K2AgMgF6 (P4/mmm)
functional: r²SCAN
net moment: 0.00 μB/atom